Computed values

With PBEsol with the coupling to phonons, we obtain for rock-salt RuH a γ of 3.91 mJ/(mol K²).
With PBEsol with the coupling to phonons, we obtain for PdAg2H2 (P-3m1) a γ of 2.92 mJ/(mol K²).
Calculations on Li2BC (R3m) with PBEsol with the coupling to phonons yield a γ of 1.83 mJ/(mol K²).
Calculations on PdRh3Ba2H (R3m, rhombohedral) with PBEsol with the coupling to phonons yield a γ of 12.01 mJ/(mol K²).
Calculations on Ga4MgYb (P-6m2, hexagonal) with PBEsol with the coupling to phonons yield a γ of 5.17 mJ/(mol K²).
With PBEsol with the coupling to phonons, we obtain for CuPSe3 (P-31m) a γ of 19.55 mJ/(mol K²).
With PBEsol with the coupling to phonons, we obtain for LiGe (P4/mmm, tetragonal) a γ of 2.23 mJ/(mol K²).
With PBEsol with the coupling to phonons, we obtain for NiMg2La (Cmcm, orthorhombic) a γ of 8.58 mJ/(mol K²).